Calculated properties

Sc5AlN6 [R32] / WC / hole effective mass mh* harmonically averaged over directions 0.381 m₀
ordered Ti0.5Zr0.5O2 [No. 7] / PBE+U (remark: doubtful) / hole effective mass mh* harmonically averaged over directions 2.946 m₀
TiSi3O8 [No. 156] / PBE / hole effective mass mh* harmonically averaged over directions 1.464 m₀
BaTiO3 [No. 87], -2% (001) biaxial strain / r2SCAN / hole effective mass mh* harmonically averaged over directions 2.076 m₀ / strain energy 5.067 meV/atom / average in-plane stress (tensile positive) -2.482 GPa
Mg3AlGaO6 [R3m] / PBEsol (remark: doubtful) / hole effective mass mh* harmonically averaged over directions 3.776 m₀
ordered Hf0.25Ti0.75O2 [No. 71], +1.2% (001) biaxial strain / GFN1-xTB (tight binding) / hole effective mass mh* harmonically averaged over directions 0.810 m₀ / strain energy 3.134 meV/atom / average in-plane stress (tensile positive) 4.194 GPa
NaSc2FeO6 [R-3] / r2SCAN (remark: doubtful) / hole effective mass mh* harmonically averaged over directions 3.531 m₀
GaAl6BP8 [No. 111] / PBE / hole effective mass mh* harmonically averaged over directions 0.327 m₀
BaZnC2O6 [No. 166] / PBEsol+D3(BJ) / hole effective mass mh* harmonically averaged over directions 1.742 m₀
AlBN2 [No. 156], at 20 GPa / PBE (remark: doubtful) / hole effective mass mh* harmonically averaged over directions 1.013 m₀
cubic BaSnO3 [No. 221], -1% uniaxial deformation along [001] / r2SCAN (remark: doubtful) / hole effective mass mh* harmonically averaged over directions 1.029 m₀
ordered Hf0.75Zr0.25O2 [No. 115] / MS2 (remark: doubtful) / hole effective mass mh* harmonically averaged over directions 1.237 m₀
BaSrHf2O6 [Imm2] / r2SCAN (remark: doubtful) / hole effective mass mh* harmonically averaged over directions 1.977 m₀
K4ZnP2 [C2221] / r2SCAN (remark: doubtful) / hole effective mass mh* harmonically averaged over directions 4.369 m₀
Ba2ZrTiO6 [P4mm], +2% biaxial strain in the (001) plane / PBE (remark: doubtful) / hole effective mass mh* harmonically averaged over directions 1.234 m₀
B6N5As [No. 155] / LDA / hole effective mass mh* harmonically averaged over directions 0.442 m₀
Na3AsSe3 [No. 198], +1.2% (001) biaxial strain / LDA / hole effective mass mh* harmonically averaged over directions 2.122 m₀
double perovskite MgLa2ZrO6, uniaxial [100] strain of +1.5%, laterally clamped / PBEsol (remark: doubtful) / hole effective mass mh* harmonically averaged over directions 1.721 m₀
HfZr2O6 [P-3m1], at 2 GPa / optB86b-vdW / hole effective mass mh* harmonically averaged over directions 0.723 m₀
B2PN, ultrathin sheet / LAK / hole effective mass mh* harmonically averaged over directions 0.298 m₀
CuAlCl4 [No. 65] / PBE+D3(BJ) (remark: doubtful) / hole effective mass mh* harmonically averaged over directions 2.359 m₀
ordered Si0.25Ge0.75O2 [No. 5], +1% uniaxial deformation along [010] / PBEsol / hole effective mass mh* harmonically averaged over directions 2.750 m₀ / strain energy 0.030 meV/atom / applied uniaxial stress (σ > 0 for tension) 0.354 GPa
Ag2TaNbO6 [Amm2] / revPBE (remark: doubtful) / hole effective mass mh* harmonically averaged over directions 2.050 m₀
Li4SrN2 [No. 141], -0.5% (001) biaxial strain / PBEsol+D3(BJ) / hole effective mass mh* harmonically averaged over directions 4.059 m₀
Ga2Al2P3As [No. 6], uniaxial [100] strain of +3.6%, laterally clamped / PBEsol / hole effective mass mh* harmonically averaged over directions 0.207 m₀ / strain energy 12.10 meV/atom / applied uniaxial stress (σ > 0 for tension) 5.144 GPa
Na2PtO6 [R-3] / PBEsol (remark: doubtful) / hole effective mass mh* harmonically averaged over directions 2.406 m₀
ScTaO4 [No. 115] / PBE / hole effective mass mh* harmonically averaged over directions 1.311 m₀
ZnSn2GeO4 [No. 8] / GLLB-SC (remark: doubtful) / hole effective mass mh* harmonically averaged over directions 1.306 m₀
Sn2GeSeTe2 [No. 156], +1% (0001) biaxial strain / GLLB-SC / hole effective mass mh* harmonically averaged over directions 0.083 m₀
InAl4P2As3 [No. 160], +1% uniaxial deformation along [0001] / PBE+D3(BJ) / hole effective mass mh* harmonically averaged over directions 0.272 m₀
Ag2MnGeS4 [No. 121] / PBEsol (remark: not the ground state) / hole effective mass mh* harmonically averaged over directions 0.667 m₀ / largest single-site spin moment (m_max) 4.166 μ_B
LaY3O6 [No. 8], uniaxial [001] strain of +1.6%, laterally clamped / LDA (remark: doubtful) / hole effective mass mh* harmonically averaged over directions 1.016 m₀